DFT results

| compound | system | theory | remark | result |
|---|---|---|---|---|
| two-atom system of uncharged B and Ne in free space | lowest electronic state found, unrestricted calculation | scalar-relativistic CCSD(T) | unlike r2SCAN's | net number of unpaired spins (0.15 Å apart) 1 |
| the aqueous cleavage of the Si-O bond of Si(OH)F2-OSiH3 (a cluster model of SiO2) by HO2⁻ (keeping its O-O bond) | 3 further explicit waters, etchant at 1 mol/L, associative path | LC-ωPBE-D3(BJ)/SMD//B3LYP-D4 | this method missed its lab check | Gibbs energy of the reactant complex relative to the separated reactants (25 °C) -37.1 kJ/mol; Gibbs energy of the first transition state relative to the separated reactants (Si-O forms, 25 °C) 13.4 kJ/mol; Gibbs energy of the first intermediate relative to the separated reactants (adduct, 25 °C) -33.4 kJ/mol; Gibbs energy of the second transition state relative to the separated reactants (Si-O forms, 25 °C) -0.3 kJ/mol; Gibbs energy of the second intermediate relative to the separated reactants (adduct, 25 °C) -4.3 kJ/mol; Gibbs energy of the third transition state relative to the separated reactants (2 H transfers, 25 °C) 32.3 kJ/mol |
| Al-rich planar antiphase boundary with habit plane (1 1 1) and shift vector 1/2[1 -1 1] in ScAl with the CsCl structure | - | RPBE | not checked against measurements | antiphase boundary energy (at the chemical potential of elemental Al) 0.404 J/m² |
| gas-phase reaction ScCp3 + NH3 → ScCp2(NH2) + CpH | - | CCSD(T)//PBE0-D3(BJ) | not checked against measurements; the barrier from the reactants' complex may be much higher | activation enthalpy at 298 K (one step, from separated reactants) 27.2 kJ/mol |